DFT results

Calculations on an ordered alloy with Sn on 1 of 32 Si sites in Si (Fd-3m) (neutral Si31Sn cell of symmetry I-43m, in shear on (111) along [11-2], other stresses relaxed) with r2SCAN yield a bond distance r_Si–Sn (bond with the largest elongation, shear strain 17.5%) of 2.579 Å, a bond distance r_Si–Sn (bond with the largest elongation, shear strain 21%) of 2.590 Å, a bond distance r_Si–Sn (bond with the largest elongation, shear strain 24.5%) of 2.602 Å, a bond distance r_Si–Sn (bond with the largest elongation, shear strain 28%) of 2.616 Å, a bond distance r_Si–Sn (bond with the largest elongation, shear strain 31.5%) of 2.635 Å and a bond distance r_Si–Sn (bond with the largest elongation, shear strain 35%) of 2.659 Å.